First-principles data

Crystal	Symmetry	Theory	Remark	Energy of formation [eV per atom]
HfZr₂O₆	I4/mmm	SevenNet-l3i5 (machine-learned potential)	-	-3.3
W₂GeSi₃	Cm	AM05	doubtful: it includes the strain energy of another functional's geometry	-0.4
GeBi₂S₂Te₂	Imm2	DFT (PBEsol)	-	-0.1
Hf9Mo4Fe	P63/mmc	DFT (PBE)	-	-0.1